In$_3$Se (11$\bar{2}$0) (R$\bar{3}$m, no. 166), 7.8 Å thin film by rev-vdW-DF2 -> vacuum work function 4.13 eV
SrMg$_4$Ga$_2$ (100) (Cmmm, no. 65), 6.8 Å thin film by HISS -> vacuum work function 3.53 eV
ScZr$_4$In$_5$ (110) (P4/mmm, no. 123), 8.8 Å thin film by HSE03 -> vacuum work function 3.86 eV
Fe$_5$Ir (010) (Cmmm, no. 65), 17.3 Å thin film by r²SCAN -> vacuum work function 3.58 eV
SrAu2Cu (R-3m), (10-10) surface, 10.2 Å film by r²SCAN -> vacuum work function 3.54 eV
In$_3$SbTe$_2$ (100) (Immm, no. 71), 6.5 Å thin film by r²SCAN+SOC -> vacuum work function 4.37 eV
La$_3$Pt$_3$Ni (100) (Imm2, no. 44), 10.1 Å thin film by HSE06 -> vacuum work function 3.31 eV
Ag$_4$ZnIn$_2$ (100) (C2/m, no. 12), 17.4 Å thin film by optB88-vdW (remark: doubtful) -> vacuum work function 4.21 eV